First-principles data

| Compound | Symmetry | System | Theory | Remark | N(E) within ~0.4 eV of EF [states/eV per atom] |
|---|---|---|---|---|---|
| Sr2Rh4BiSb3 | C222 | point defect Sn_Sb (5-fold site), substitution level 1/9 | optB86b-vdW | - | 0.655 |
| NbVInC | P-3m1 | point defect Mo_Nb, substitution level 1/8 | DFT (PBEsol) | doubtful: the average over energy may be far from the value at the Fermi level itself, and can even change the other way | 0.595 |
| WMo5N6 | R32 | neutral point defect v_Mo (site 1 of 3), calculated in a cell of 48 atoms | DFT (PBEsol) | - | 0.488 |
| Ga2AlN2As | P3m1 | Cd substituting for Al (3-fold site), 1 in 6 | DFT (PBEsol) | - | 0.099 |